Calculated properties

r²SCAN predicts that the (110) surface plane of As1 N1 V3 (Cmcm, orthorhombic) (film thickness 8.8 Å) has a work function of 3.9 eV. SOGGA predicts that MgZnPb6S8 (P-1) (remark: doubtful: it includes the strain energy of another functional's geometry) has an energy of mixing from MgPb3S4 and ZnPb3S4 in the C2/m structure of 1.180 meV/atom. HSE gives Ca1 Cd1 Pd1 (Pnma, orthorhombic) a density of states within about 0.4 eV of the Fermi level of 0.362 states/eV per atom. LDA gives the (112̄0) surface plane of As2 In5 Sb3 (R3̄m, rhombohedral) (film thickness 8.2 Å) a theoretical band gap of 0.0 eV. When bulk InAs0.4Sb0.6 (alloy, F-43m) is measured, the optical gap is 0.1 eV (298 K, approximate composition of gap minimum; may be raised by Moss-Burstein shift, optical absorption). SOGGA predicts that a tellurium atom occupying a bromine lattice site (site 2 of 5) in Br9 Cs1 Hf2 (P2/c, monoclinic) (substituted fraction x = 1/36) has a net spin moment of the cell of 1.004 μB and a largest spin moment on one atom of 0.430 μB. r²SCAN+D3(BJ)-ATM predicts that the (001) surface plane of Al3 V2 (P4₁32, cubic) (film thickness 8.3 Å) has a density of states within about 0.2 eV of the Fermi level of 0.816 states/eV per atom. r²SCAN+rVV10 gives the (110) surface plane of Nb8 Ni1 (I4/mmm, tetragonal) (film thickness 20.3 Å) a density of states within about 0.2 eV of the Fermi level of 1.048 states/eV per atom. LDA predicts that a bismuth atom occupying an yttrium lattice site (next to 5 P and 1 Se) in P3 Se1 Y4 (I4/mmm, tetragonal) (substituted fraction x = 1/16) has a density of states within about 0.4 eV of the Fermi level of 0.224 states/eV per atom.